Relaxed structures from a DFT study of these cases:
- C on O's site with added H near the interface of amorphous HfO2 on amorphous InGaZnO4
- C on O's site near the interface of amorphous HfO2 on amorphous InGaZnO4

They can include metastable forms and reference structures, such as a clean host or a free molecule. Learned potentials proposed many of the starting structures, and made any amorphous part.

A periodic cell (CGa20HHf40In20O159Zn20, charge +3), relaxed in r2SCAN:
261
Lattice="11 0 0 0 11 0 0 0 26.3517" pbc="T T T"
O 7.835 1.08 0.098
O 5.993 8.458 0.144
In 1.673 9.381 0.239
O 4.344 5.745 0.421
O 5.142 0.143 0.486
Ga 0.846 4.378 0.72
O 3.386 8.332 0.67
In 9.521 2.192 0.872
O 10.353 5.636 0.852
Zn 5.177 2.065 0.987
O 0.187 7.989 1.163
O 7.176 5.531 1.606
Zn 6.922 7.579 1.636
O 7.614 9.808 1.571
In 4.809 9.622 1.842
In 1.877 1.104 1.908
In 9.675 9.54 1.894
O 0.728 10.339 1.909
O 0.693 2.862 1.969
O 1.794 5.4 2.034
Zn 7.227 0.635 2.091
In 3.581 6.657 2.127
O 3.623 2.256 2.236
Ga 8.982 5.573 2.195
O 6.514 2.477 2.406
O 8.73 7.487 2.358
O 9.198 3.742 2.584
Zn 6.095 4.312 2.623
Ga 0.638 6.837 2.554
O 9.177 0.992 2.724
O 5.259 7.783 2.824
Zn 2.948 3.898 2.94
O 3.217 10.555 2.872
O 2.005 7.867 3.205
O 5.841 10.918 3.438
O 4.555 4.981 3.465
Ga 1.675 9.682 3.592
Zn 4.265 1.085 3.727
Zn 8.122 2.541 3.723
O 10.421 5.965 3.663
In 0.056 3.87 3.762
O 10.222 9.305 3.973
O 1.232 0.631 4.151
O 7.551 5.903 4.525
In 8.976 7.608 4.545
In 10.173 0.39 4.592
O 1.934 3.941 4.62
In 5.604 6.923 4.706
Ga 6.742 10.253 4.881
O 7.076 8.497 5.04
O 10.184 2.638 5.186
O 7.034 3.042 5.232
O 3.519 6.523 5.157
O 8.175 0.398 5.341
O 3.793 1.99 5.479
O 2.115 9.443 5.462
In 3.599 4.469 5.717
Ga 7.268 4.72 5.888
Zn 5.619 1.999 5.997
In 2.044 0.618 6.109
Ga 2.858 7.882 6.113
O 5.769 10.992 6.299
O 5.563 5.3 6.412
O 9.844 7.565 6.483
O 10.972 10.776 6.545
Zn 0.309 8.857 6.729
O 4.613 8.263 6.767
Ga 10.683 3.103 6.885
Ga 7.991 0.929 7.083
O 8.398 4.891 7.347
O 0.113 4.799 7.444
Ga 4.753 9.938 7.398
O 1.676 7.507 7.46
O 1.05 1.955 7.565
Ga 9.789 6.123 7.563
Zn 5.471 6.776 7.727
O 6.67 2.074 7.789
O 9.301 2.175 7.79
O 3.139 10.767 7.82
O 3.172 4.316 7.888
Zn 1.728 5.711 8.173
O 8.569 10.619 8.241
In 10.519 0.489 8.513
O 7.138 7.223 8.615
Zn 2.277 2.725 8.773
Zn 5.439 1.138 8.888
In 7.868 3.492 8.865
O 0.616 9.679 8.992
O 5.711 10.24 8.961
In 7.624 9.106 9.202
O 4.178 2.403 9.437
Ga 4.427 4.378 9.424
O 4.472 6.3 9.375
O 10.192 6.741 9.354
Ga 2.413 10.01 9.394
O 6.255 4.423 9.791
O 3.714 8.851 10.039
O 1.984 5.758 10.131
Ga 10.895 8.358 10.098
O 9.158 3.851 10.414
O 10.198 1.102 10.517
In 6.363 6.509 10.492
O 1.624 2.748 10.641
Ga 3.115 7.161 10.588
O 2.552 0.217 10.741
O 6.98 0.942 10.673
Ga 9.653 5.599 10.727
O 9.25 9.043 10.716
Ga 5.103 9.816 10.904
O 6.552 8.642 11.04
O 1.394 8.167 11.15
C 5.913 0.788 11.296
In 3.579 1.925 11.436
O 3.738 4.151 11.37
Ga 1.693 4.431 11.396
Zn 0.893 0.834 11.495
O 8.174 6.273 11.575
In 9.058 10.993 11.759
O 10.955 5.019 11.907
O 4.49 6.829 11.96
In 9.738 3.083 12.325
O 0.052 10.145 12.543
In 8.443 8.203 12.696
Zn 6.218 2.385 12.764
Ga 4.379 5.166 12.763
O 4.697 9.747 12.89
O 8.147 1.825 12.951
Ga 0.91 8.463 12.969
O 0.233 1.821 13.144
O 5.973 4.258 13.126
H 5.463 10.244 13.225
O 1.824 4.143 13.309
O 10.349 7.44 13.281
O 7.941 10.224 13.283
O 3.118 1.165 13.355
Zn 7.62 5.441 13.53
O 1.868 6.828 13.46
Zn 5.35 7.918 13.463
O 7.043 7.254 13.788
O 9.393 4.494 13.882
Hf 0.207 5.666 14.02
Zn 10.971 0.026 14.193
Hf 1.9 2.451 14.32
Zn 3.263 10.396 14.304
O 4.155 5.565 14.561
O 1.824 9.045 14.614
Hf 7.857 0.803 14.845
O 5.974 2.225 14.99
Hf 2.854 7.144 15.22
O 4.573 8.208 15.211
Hf 5.383 4.176 15.408
O 9.54 0.011 15.474
O 7.157 5.035 15.491
O 1.147 0.415 15.687
O 3.434 2.922 15.715
O 8.848 2.401 15.779
O 0.674 2.904 15.786
O 1.603 5.561 15.77
O 10.144 6.031 15.754
O 6.483 10.831 15.904
Hf 8.97 4.4 16.127
O 3.925 10.643 16.099
Hf 4.824 1.311 16.529
Hf 5.613 9.118 16.746
Hf 10.476 1.462 16.785
Hf 1.079 9.687 16.838
O 2.135 7.836 17.02
O 7.304 8.08 16.978
O 10.578 8.223 17.152
Hf 1.939 3.486 17.37
O 5.341 4.366 17.361
Hf 0.443 6.369 17.361
O 10.747 4.245 17.514
O 8.168 4.771 17.905
O 4.855 7.458 17.852
O 10.534 10.675 17.876
O 5.965 1.546 18.092
O 3.509 2.315 18.193
Hf 6.588 6.202 18.165
Hf 8.867 8.762 18.183
O 1.054 1.964 18.31
O 2.273 10.254 18.262
O 9.331 1.999 18.364
O 2.01 5.219 18.479
O 5.096 9.949 18.585
O 7.932 10.461 18.643
Hf 3.47 8.542 19.059
Hf 5.21 3.279 19.199
O 10.504 6.11 19.247
O 7.983 7.237 19.241
Hf 9.763 3.847 19.285
Hf 2.552 0.864 19.619
Hf 9.571 0.454 19.682
O 5.712 5.396 19.719
O 1.596 7.837 19.686
Hf 6.275 0.261 19.817
O 9.901 8.927 19.98
O 6.812 2.601 20.224
O 4.528 1.321 20.34
Hf 1.31 5.824 20.342
O 0.468 0.227 20.548
O 8.55 4.835 20.49
O 0.408 4.035 20.612
O 2.953 10.01 20.594
O 4.201 7.666 20.686
O 9.639 2.269 20.795
O 4.099 3.867 20.782
Hf 9.19 6.728 20.899
O 8.045 0.233 21.006
Hf 0.696 9.182 21.053
O 2.232 2.021 21.294
O 5.942 9.945 21.483
Hf 4.61 5.763 21.604
O 0.096 7.024 21.716
Hf 7.54 3.607 21.795
Hf 0.353 2.268 21.856
O 7.888 7.863 21.898
O 2.481 5.957 21.952
Hf 4.084 2.375 22.312
O 6.451 5.25 22.279
Hf 4.119 9.271 22.268
Hf 7.844 9.814 22.448
O 2.015 8.721 22.577
O 10.051 9.598 22.56
O 3.991 0.277 22.835
O 8.885 5.591 22.831
O 6.115 2.475 22.896
O 5.033 7.436 23.097
O 4.093 4.33 23.201
O 8.678 2.893 23.314
O 0.575 0.85 23.44
Hf 1.494 6.985 23.434
O 0.385 3.441 23.488
Hf 7.208 6.747 23.554
O 8.481 0.114 24.06
O 7.199 8.774 24.154
O 3.216 2.162 24.283
Hf 9.667 4.438 24.352
Hf 10.374 10.45 24.384
O 3.903 9.318 24.503
O 6.089 0.321 24.576
Hf 7.25 2.029 24.608
O 0.052 6.06 24.567
O 2.915 6.39 24.693
Hf 4.091 0.288 24.869
O 5.841 5.879 24.87
O 0.579 8.663 24.898
Hf 1.175 2.105 24.987
Hf 3.973 4.384 25.171
O 8.468 6.371 25.237
Hf 4.543 7.475 25.298
O 5.531 3.086 25.717
O 8.226 3.62 25.653
Hf 7.249 10.05 25.815
O 10.772 0.83 25.923
O 10.733 3.375 25.905
Hf 10.138 7.299 25.868
O 9.274 9.267 25.935
O 2.238 3.73 26.021
O 2.353 0.44 26.132
Zn 6.898 4.925 26.162

A periodic cell (CGa20HHf40In20O159Zn20, charge +3), relaxed in r2SCAN:
261
Lattice="11 0 0 0 11 0 0 0 26.3517" pbc="T T T"
O 7.796 1.044 0.066
O 5.972 8.412 0.123
In 1.661 9.338 0.232
O 4.314 5.703 0.432
O 5.133 0.09 0.465
Ga 0.798 4.355 0.731
O 3.366 8.282 0.676
In 9.446 2.177 0.87
O 10.312 5.607 0.872
Zn 5.178 2.023 0.984
O 0.168 7.965 1.146
Zn 6.922 7.514 1.587
O 7.575 9.774 1.557
O 7.122 5.448 1.684
In 4.8 9.566 1.819
In 1.843 1.063 1.89
In 9.652 9.552 1.87
O 0.706 10.304 1.878
O 0.723 2.858 1.993
O 1.777 5.378 2.019
Zn 7.206 0.587 2.083
O 3.618 2.184 2.199
Ga 8.942 5.524 2.222
In 3.573 6.61 2.165
O 6.575 2.418 2.323
O 8.725 7.456 2.317
Ga 0.618 6.806 2.522
O 9.202 3.69 2.604
O 9.196 0.902 2.668
Zn 6.129 4.189 2.827
O 5.285 7.735 2.783
O 3.185 10.478 2.823
Zn 2.907 3.81 2.891
O 1.98 7.825 3.192
O 5.813 10.851 3.434
O 4.501 4.903 3.49
Ga 1.643 9.632 3.58
Zn 4.215 0.977 3.69
O 10.417 5.949 3.663
Zn 8.168 2.437 3.762
In 0.066 3.863 3.777
O 10.271 9.274 3.943
O 1.22 0.604 4.109
O 7.644 5.91 4.534
In 9.054 7.592 4.523
In 10.184 0.359 4.574
O 1.957 3.956 4.604
In 5.74 6.986 4.665
Ga 6.8 10.28 4.845
O 6.842 3.152 4.999
O 7.179 8.535 5.03
O 3.663 6.71 5.102
O 10.143 2.612 5.151
O 8.19 0.503 5.266
O 3.76 1.798 5.396
O 2.112 9.438 5.463
In 3.629 4.654 5.593
Ga 7.286 4.691 5.869
Zn 5.521 2.082 5.964
In 2.036 0.64 6.07
Ga 3.012 7.992 6.174
O 5.626 5.393 6.343
O 5.994 0.049 6.358
O 9.849 7.571 6.511
O 10.965 10.724 6.5
Zn 0.402 8.803 6.678
O 4.742 8.453 6.818
Ga 10.594 3.053 6.877
Ga 7.799 0.898 7.06
O 8.444 4.729 7.307
O 0.109 4.756 7.331
O 1.776 7.448 7.418
Ga 9.757 6.056 7.507
Ga 4.856 10.143 7.469
O 1.005 1.945 7.556
Zn 5.679 6.908 7.598
O 6.554 2.229 7.656
O 3.2 4.276 7.681
O 3.182 10.878 7.739
O 9.227 2.098 7.764
Zn 1.725 5.632 8.051
O 8.485 10.633 8.232
In 10.5 0.42 8.431
O 7.414 6.997 8.475
Zn 2.176 2.774 8.799
In 7.86 3.385 8.92
O 0.751 9.635 8.885
In 8.055 8.831 8.988
O 4.655 6.365 9.138
O 5.681 10.578 9.068
Zn 5.522 1.49 9.175
O 10.41 6.617 9.232
Ga 4.323 4.519 9.27
Ga 2.505 10.095 9.286
O 4.045 2.622 9.606
O 3.758 8.812 9.754
O 6.204 4.398 9.956
O 2.453 5.437 9.978
Ga 0.159 8.238 9.963
O 10.19 0.956 10.409
O 6.992 1.829 10.413
Ga 3.276 7.109 10.4
O 9.147 3.859 10.502
In 6.465 6.489 10.471
O 9.547 8.945 10.502
Ga 9.761 5.598 10.648
Ga 5.259 9.576 10.569
O 2.491 0.267 10.662
O 1.48 2.857 10.678
O 6.795 8.61 10.677
O 1.586 7.869 11.049
In 8.392 0.57 11.278
Zn 0.734 0.495 11.466
In 3.269 2.011 11.522
Ga 1.785 4.491 11.513
O 8.332 6.348 11.474
Zn 6.795 3.272 11.736
O 4.637 6.828 11.702
O 0.091 5.208 11.838
O 3.623 4.092 11.966
C 4.854 10.301 12.349
In 9.984 3.17 12.379
In 8.811 8.396 12.414
O 0.469 9.926 12.581
H 5.292 0.211 12.823
O 8.118 2.104 12.842
Ga 4.519 5.423 12.845
Ga 1.217 8.307 12.933
O 8.184 10.409 12.935
O 6.212 4.532 13.048
O 4.059 9.65 13.014
O 0.105 1.587 13.083
O 10.557 7.465 13.316
O 3.046 1.212 13.443
O 1.406 3.996 13.466
Zn 7.902 5.681 13.51
O 2.163 6.791 13.53
O 7.376 7.499 13.534
O 9.517 4.564 13.902
Zn 10.674 10.788 14.017
Hf 0.344 5.713 14.111
Hf 1.607 2.263 14.424
Hf 7.702 0.93 14.616
Zn 3.178 10.512 14.605
O 4.349 5.602 14.679
Zn 6.757 8.528 14.857
O 1.941 8.964 14.886
O 5.888 2.204 15.071
O 9.37 0.046 15.331
Hf 5.74 4.239 15.266
Hf 3.095 7.21 15.376
O 4.773 8.341 15.443
O 6.656 10.425 15.444
O 7.367 5.249 15.517
O 1.006 0.389 15.599
O 8.625 2.4 15.75
O 2.979 2.844 15.836
O 0.266 2.943 15.803
O 10.237 6.046 15.817
O 1.694 5.655 15.861
Hf 9.153 4.358 16.138
O 4.11 10.864 16.258
Hf 4.584 1.717 16.634
Hf 10.262 1.352 16.689
Hf 1.07 9.652 16.817
O 7.315 8.152 16.874
Hf 5.604 9.417 17.02
O 5.312 4.07 17.177
O 2.249 7.854 17.198
O 10.612 8.231 17.152
Hf 1.756 3.491 17.422
Hf 0.515 6.419 17.44
O 10.783 4.339 17.63
O 10.366 10.618 17.818
O 8.207 4.759 17.871
O 4.959 7.589 17.953
O 5.825 1.481 18.113
Hf 6.653 6.262 18.117
Hf 8.877 8.835 18.144
O 0.965 1.884 18.278
O 9.265 2.016 18.322
O 3.398 2.449 18.334
O 2.211 10.29 18.251
O 1.996 5.236 18.578
O 7.742 10.436 18.581
O 4.933 9.999 18.843
Hf 3.378 8.536 19.097
Hf 5.172 3.327 19.225
O 7.968 7.285 19.192
Hf 9.672 3.854 19.294
O 10.446 6.159 19.297
Hf 2.455 0.878 19.645
O 5.679 5.367 19.564
Hf 9.507 0.464 19.668
O 1.498 7.841 19.734
Hf 6.183 0.316 19.913
O 9.832 9.037 19.959
O 6.759 2.589 20.235
O 4.446 1.352 20.41
Hf 1.233 5.821 20.4
O 0.386 0.266 20.543
O 8.446 4.85 20.473
O 0.306 4.045 20.645
O 2.799 10.011 20.634
O 4.111 7.656 20.729
O 9.55 2.274 20.78
O 4.076 3.909 20.811
Hf 9.134 6.713 20.91
O 8.004 0.208 20.987
Hf 0.637 9.206 21.092
O 2.148 2.062 21.312
Hf 4.524 5.779 21.639
O 5.883 9.969 21.562
Hf 7.482 3.615 21.817
O 0.008 7.04 21.764
Hf 0.263 2.272 21.872
O 7.824 7.846 21.887
O 2.406 5.956 22.004
O 6.381 5.268 22.241
Hf 4.01 2.388 22.326
Hf 4.038 9.27 22.302
Hf 7.795 9.794 22.45
O 1.953 8.718 22.615
O 10.013 9.588 22.563
O 3.896 0.273 22.849
O 8.808 5.547 22.83
O 6.054 2.485 22.893
O 4.973 7.424 23.128
O 4.03 4.343 23.219
O 8.622 2.881 23.324
O 0.518 0.84 23.436
O 0.316 3.43 23.51
Hf 1.419 6.989 23.481
Hf 7.152 6.727 23.571
O 8.438 0.093 24.046
O 7.177 8.748 24.15
O 3.173 2.167 24.301
Hf 9.594 4.43 24.391
Hf 10.325 10.435 24.395
O 6.042 0.304 24.548
O 3.857 9.304 24.52
Hf 7.195 2.011 24.608
O 10.983 6.038 24.591
O 2.847 6.377 24.726
Hf 4.045 0.281 24.875
O 5.803 5.842 24.878
O 0.526 8.634 24.904
Hf 1.117 2.09 24.991
Hf 3.912 4.355 25.187
O 8.417 6.338 25.243
Hf 4.493 7.439 25.312
O 5.483 3.057 25.712
O 8.156 3.603 25.674
Hf 7.196 10.033 25.805
O 10.724 0.814 25.922
O 10.672 3.35 25.926
Hf 10.076 7.281 25.893
O 9.23 9.254 25.934
O 2.174 3.712 26.017
O 2.309 0.413 26.119
Zn 6.774 4.857 26.24

A periodic cell (CGa20HHf40In20O159Zn20, charge +3), relaxed in r2SCAN:
261
Lattice="11 0 0 0 11 0 0 0 26.3517" pbc="T T T"
O 7.816 1.014 0.067
O 6.002 8.383 0.108
In 1.684 9.3 0.228
O 4.363 5.686 0.421
O 5.143 0.07 0.458
Ga 0.847 4.322 0.713
O 3.401 8.257 0.652
In 9.466 2.165 0.871
O 10.346 5.581 0.879
Zn 5.186 2.005 0.977
O 0.187 7.943 1.119
O 7.599 9.755 1.542
Zn 6.964 7.518 1.587
O 7.157 5.444 1.684
In 4.806 9.554 1.812
In 1.855 1.038 1.879
In 9.67 9.525 1.856
O 0.71 10.285 1.855
O 0.744 2.843 1.99
O 1.823 5.356 1.982
Zn 7.217 0.572 2.071
O 3.629 2.156 2.191
Ga 8.972 5.516 2.243
In 3.614 6.599 2.16
O 8.765 7.454 2.322
O 6.564 2.408 2.35
Ga 0.643 6.765 2.478
O 9.213 3.675 2.626
O 9.19 0.9 2.672
Zn 6.138 4.207 2.816
O 5.332 7.738 2.768
O 3.178 10.45 2.822
Zn 2.917 3.777 2.885
O 1.984 7.811 3.143
O 5.831 10.838 3.442
O 4.495 4.902 3.468
Ga 1.607 9.604 3.56
Zn 4.221 0.943 3.682
O 10.453 5.934 3.652
Zn 8.128 2.458 3.771
In 0.086 3.844 3.781
O 10.31 9.291 3.939
O 1.197 0.631 4.079
O 7.693 5.957 4.522
In 9.115 7.599 4.529
In 10.172 0.382 4.571
O 1.982 3.985 4.598
In 5.809 7.11 4.689
Ga 6.82 10.342 4.878
O 6.825 3.242 5.025
O 3.709 6.853 5.015
O 7.257 8.61 5.047
O 10.18 2.644 5.203
O 8.182 0.604 5.279
O 3.771 1.718 5.393
O 2.046 9.448 5.435
In 3.647 4.818 5.519
Ga 7.298 4.785 5.887
In 2 0.667 6.028
Zn 5.486 2.167 5.966
Ga 3.011 8.053 6.157
O 5.676 5.583 6.329
O 6.016 0.1 6.409
O 9.884 7.556 6.515
O 10.924 10.756 6.514
Zn 0.38 8.823 6.706
O 4.732 8.519 6.844
Ga 10.627 3.094 6.923
Ga 7.787 0.992 7.075
O 0.076 4.793 7.444
O 8.373 4.867 7.395
O 1.808 7.501 7.43
O 3.294 4.553 7.548
Ga 4.825 10.219 7.472
O 0.997 1.951 7.579
Ga 9.753 6.115 7.599
O 6.548 2.322 7.654
Zn 5.631 6.991 7.68
O 3.096 10.805 7.659
O 9.218 2.18 7.809
Zn 1.739 5.654 8.019
O 8.402 10.714 8.29
In 10.43 0.436 8.448
O 7.299 7.207 8.651
O 0.572 9.572 8.888
In 7.842 3.474 8.959
Zn 2.063 2.287 9.077
O 5.553 10.657 9.146
Zn 5.559 1.595 9.178
Ga 4.26 4.619 9.168
Ga 2.34 10.044 9.17
O 4.616 6.488 9.28
In 7.84 9.042 9.255
O 4.005 2.73 9.395
O 10.258 6.675 9.365
O 3.581 8.87 9.849
O 6.15 4.478 9.943
O 2.439 5.434 10.008
Ga 10.99 8.289 10.1
O 2.325 0.49 10.265
O 10.203 0.994 10.445
O 6.994 1.907 10.452
In 6.413 6.545 10.543
Ga 3.172 7.136 10.467
Ga 5.003 9.721 10.636
O 8.983 3.942 10.677
O 9.401 9.045 10.696
Ga 9.668 5.662 10.817
O 1.592 2.792 10.911
O 6.521 8.75 10.941
O 1.466 7.835 11.102
In 8.405 0.66 11.352
In 3.618 2.102 11.374
Zn 0.805 0.546 11.489
Ga 1.809 4.488 11.575
O 8.246 6.476 11.633
Zn 6.921 3.404 11.794
O 0.08 5.157 11.885
O 4.583 7.017 11.904
O 3.637 4.168 12.02
O 4.577 10.303 12.336
In 10.043 3.181 12.489
O 0.538 9.929 12.603
In 8.768 8.487 12.679
C 4.32 0.607 12.785
O 8.168 2.175 12.895
Ga 4.457 5.484 12.936
Ga 1.176 8.256 13.012
O 8.138 10.515 13.033
O 0.176 1.555 13.136
O 6.197 4.656 13.087
Zn 5.57 8.405 13.273
H 5.158 0.951 13.395
O 10.509 7.437 13.359
O 1.418 3.922 13.524
O 2.155 6.71 13.543
O 3.131 0.632 13.572
Zn 7.808 5.85 13.651
O 7.235 7.703 13.784
O 9.487 4.614 13.943
Hf 0.394 5.67 14.142
Zn 10.739 10.777 14.066
Hf 1.752 2.146 14.426
Hf 7.774 0.934 14.68
Zn 3.153 10.093 14.75
O 4.343 5.644 14.769
O 4.513 8.57 14.86
O 6.004 2.287 15.027
O 1.744 8.761 14.972
Hf 5.697 4.242 15.32
O 9.418 0.012 15.394
O 1.051 0.307 15.614
O 7.345 5.269 15.608
Hf 3.094 7.136 15.607
O 3.243 2.756 15.704
O 6.48 10.815 15.715
O 8.8 2.409 15.751
O 0.528 2.834 15.788
O 10.272 6.028 15.828
O 1.727 5.551 15.913
Hf 9.149 4.365 16.12
O 3.964 10.701 16.381
Hf 4.796 1.438 16.535
Hf 10.377 1.355 16.744
Hf 5.606 9.206 16.691
Hf 0.941 9.582 16.873
O 7.183 7.984 17.076
O 10.475 8.146 17.226
O 5.449 4.171 17.252
O 4.469 7.503 17.261
O 2.015 7.785 17.28
Hf 1.906 3.452 17.351
Hf 0.46 6.34 17.483
O 10.795 4.218 17.558
O 8.265 4.678 17.912
O 10.416 10.609 17.851
Hf 6.779 6.046 18.047
O 5.918 1.443 18.106
O 3.497 2.35 18.214
Hf 8.799 8.708 18.238
O 1.046 1.886 18.265
O 2.167 10.202 18.267
O 9.322 1.951 18.359
O 2.025 5.147 18.566
O 5.133 9.725 18.632
O 7.861 10.419 18.636
Hf 3.356 8.5 18.989
Hf 5.216 3.24 19.188
O 8.025 7.104 19.242
Hf 9.793 3.762 19.322
O 10.5 6.025 19.323
O 5.694 5.362 19.541
Hf 2.515 0.831 19.592
Hf 9.524 0.391 19.69
Hf 6.222 0.156 19.827
O 1.521 7.779 19.772
O 9.844 8.955 19.993
O 6.795 2.549 20.218
O 4.496 1.252 20.326
Hf 1.314 5.753 20.409
O 0.437 0.189 20.541
O 8.539 4.731 20.492
O 4.16 7.564 20.567
O 2.925 9.951 20.559
O 0.4 3.961 20.663
O 9.616 2.195 20.813
O 4.119 3.833 20.772
O 7.997 0.175 21.007
Hf 9.181 6.603 20.954
Hf 0.654 9.145 21.084
O 2.214 1.972 21.278
O 5.919 9.849 21.481
Hf 4.594 5.731 21.562
Hf 7.516 3.524 21.802
O 0.063 6.951 21.777
Hf 0.338 2.179 21.87
O 7.881 7.785 21.888
O 2.484 5.921 21.999
O 6.438 5.203 22.205
Hf 4.085 9.206 22.233
Hf 4.065 2.322 22.298
Hf 7.835 9.736 22.443
O 1.996 8.675 22.576
O 10.036 9.534 22.563
O 3.966 0.201 22.808
O 8.854 5.506 22.838
O 6.085 2.414 22.885
O 5.002 7.357 23.047
O 4.08 4.273 23.189
O 8.636 2.833 23.35
O 0.574 0.767 23.438
O 0.345 3.355 23.503
Hf 7.179 6.673 23.545
Hf 1.468 6.95 23.471
O 8.461 0.025 24.048
O 7.168 8.697 24.13
O 3.198 2.09 24.257
Hf 9.634 4.369 24.387
Hf 10.353 10.388 24.396
O 6.068 0.263 24.547
O 3.893 9.241 24.479
Hf 7.2 1.986 24.627
O 0.029 5.986 24.584
O 2.897 6.326 24.712
Hf 4.07 0.216 24.841
O 5.826 5.798 24.849
O 0.563 8.589 24.883
Hf 1.157 2.039 24.988
Hf 3.956 4.332 25.156
O 8.44 6.295 25.237
Hf 4.534 7.409 25.294
O 5.516 3.021 25.696
O 8.197 3.57 25.699
Hf 7.226 9.993 25.788
O 10.74 0.783 25.913
O 10.716 3.317 25.924
Hf 10.108 7.233 25.872
O 9.254 9.202 25.916
O 2.224 3.66 25.997
O 2.335 0.365 26.1
Zn 6.836 4.869 26.229
